With r²SCAN, we obtain for Rb2PbO3 (Cmcm) an electron effective mass of 0.47 m0. With PBEsol, we obtain for AsTaO4 (No. 65) (at 4.5 GPa) an electron effective mass of 0.27 m0. With PW91, we obtain for tetragonal MgH2 (at 4 GPa) an electron effective mass of 0.51 m0. With WC, we obtain for NiBr2 (R-3m) (remark: doubtful) an electron effective mass of 0.84 m0. Calculations on MgZn4S3Se2 (No. 160) (-0.8% biaxial strain in the (0001) plane) with PBEsol yield an electron effective mass of 0.15 m0. With mBJ, we obtain for ScGaAl2N4 (No. 6) (+1.6% biaxial strain in the (001) plane, other dimensions held) an electron effective mass of 0.36 m0. With r²SCAN, we obtain for a free-standing 2D crystal of SnBrI an electron effective mass of 0.31 m0. With r²SCAN, we obtain for CdSiCS (No. 156) (-0.5% uniaxial strain along [0001]) an electron effective mass of 0.31 m0.